First-principles data

When a Fe-on-Pd substitution (site 2 of 3) in Pd3RhTe6 (R3) (1 of 12 replaced) is calculated with DFT-PBEsol, the spin polarization P close to the Fermi level is -6.74 %, the total magnetization of the cell is 1.473 μB and the highest spin moment of any atom is 1.592 μB.
We ran DFT-r2SCAN on a Pb-on-vanadium substitution in MnO4V2 (I4_1/amd) (1 of 8 replaced) (remark: not the ground state) and found that its spin polarization P close to the Fermi level is 99.94 %, its total magnetization of the cell is 33 μB and its highest spin moment of any atom is 4.190 μB.
When Co2GeNi2Si3(110) (Fmm2) (slab thickness = 4.4 Å) is calculated with DFT-HSE06 (remark: doubtful), the spin polarization P close to the Fermi level is 5.69 %.
We ran DFT-PBEsol on neutral Ag on the Ce site in AgAs2Ce (P4/nmm) (32-atom supercell) and found that its spin polarization P close to the Fermi level is 4.60 %, its total magnetization of the cell is 0.324 μB and its highest spin moment of any atom is 0.089 μB.
We ran r2SCAN+rVV10 on a neutral missing O atom in AcCoO6Os (P312) (27-atom supercell) (remark: doubtful: the run may have ended in a false, metastable or unconverged electronic or spin state) and found that its spin polarization P close to the Fermi level is 67.71 % and its total magnetization of the cell is 7.998 μB.
We ran DFT-r2SCAN on the (100) surface of CoPtNi2 (I-4m2) (7.2 Å film) and found that its spin polarization P close to the Fermi level is -73.09 % and its highest spin moment of any atom is 2.211 μB.
When the (110) surface of Mg3Gd (Fm-3m) (7.7 Å film) is calculated with TASK (remark: not the ground state), the spin polarization P close to the Fermi level is -20.85 % and the highest spin moment of any atom is 7.164 μB.
When As2BaCrCu(100) (I-4m2) (slab thickness = 6.1 Å) is calculated with HISS (remark: doubtful: the cells may differ in a second way, such as a distortion that only some of them made, so their differences needn't come from the stated change), the spin polarization P close to the Fermi level is 71.11 %.
When Cr substituting for Ti in corundum-type Ti2O3 (R-3c) (25% Cr) is calculated with r2SCAN+rVV10, the spin polarization P close to the Fermi level is 9.21 %, the total magnetization of the cell is 2.15 μB and the highest spin moment of any atom is 2.391 μB.
We ran DFT-PBEsol on a (100) film of TiCo2Al (about 9 Å thick (on the ordered crystal's own axes), with Mg for the outermost Al) and found that its spin polarization P close to the Fermi level is -25.06 % and its highest spin moment of any atom is 1.070 μB.
We ran DFT-PBEsol on Al2Co2Cu3(11-20) (R3m) (slab thickness = 5.2 Å) (remark: doubtful) and found that its spin polarization P close to the Fermi level is -44.10 %.
When Au2Co2Cu4Ru (Immm) is calculated with DFT-r2SCAN, the spin polarization P close to the Fermi level is -53.73 % and the highest spin moment of any atom is 2.149 μB.
When a Ni-on-vanadium substitution in F6LiRb2V (Fm-3m) (1 of 4 replaced) is calculated with MS-PBEl, the spin polarization P close to the Fermi level is 99.70 %, the total magnetization of the cell is 7 μB and the highest spin moment of any atom is 1.751 μB.
We ran HSEsol on Si substituting for Pt in L12 MnPt3 (Pm-3m) (1 in 24) and found that its spin polarization P close to the Fermi level is 11.25 % and its highest spin moment of any atom is 4.311 μB.
We ran HSE12s on Al6MnSi2(10-10) (P-62m) (slab thickness = 5.9 Å) (remark: doubtful) and found that its spin polarization P close to the Fermi level is 2.51 %.
We ran DFT-r2SCAN on the (0001) surface of CrIr3 (P63/mmc) (8.5 Å film) and found that its spin polarization P close to the Fermi level is 24.54 % and its highest spin moment of any atom is 3.005 μB.
We ran DFT-PBEsol on a Cu-on-Ru substitution (site 3 of 3) in CoRh3Ru3 (R3m) (16.7% Cu substitution) and found that its spin polarization P close to the Fermi level is -6.48 % and its highest spin moment of any atom is 1.763 μB.
When Br2ITi (Ama2) is calculated with rVV10 (remark: doubtful), the spin polarization P close to the Fermi level is 22.78 %.
When Co3Fe5Pd2(110) (P4/mmm) (slab thickness = 7.7 Å) is calculated with DFT-PBEsol (remark: doubtful), the spin polarization P close to the Fermi level is -56.07 %.
We ran DFT-PBEsol on Ir2Ni5Pt7Ag2 (I-42m) and found that its spin polarization P close to the Fermi level is -8.46 % and its formation energy referenced to the P4/mmm phases of IrNi6Ag and IrPt6Ag is -20.26 meV atom⁻¹.
When an As-on-Pt substitution in Cu3Au-type Ni3Pt (1 of 8 replaced) is calculated with DFT-r2SCAN (remark: doubtful: the average over energy may be far from the value at the Fermi level itself, and can even change the other way), the spin polarization P close to the Fermi level is -68.79 %.
We ran DFT-PBEsol on a (010) film of Mn3Fe2Co (about 8 Å thick (on the ordered crystal's own axes), with Pt for the outermost Mn) (remark: doubtful: the cells may be in different spin or electronic states, so their differences needn't come from the stated change) and found that its spin polarization P close to the Fermi level is -6.89 % and its highest spin moment of any atom is 2.919 μB.
We ran rVV10 on a freestanding sheet of MoTe8Ti2Zr (P2/m) (1L nanosheet) (remark: not the ground state; doubtful) and found that its spin polarization P close to the Fermi level is 0.08 %.
When NpTe(110) (Fm-3m) (slab thickness = 8.6 Å) is calculated with DFT-PBEsol (remark: doubtful), the spin polarization P close to the Fermi level is 90.93 %.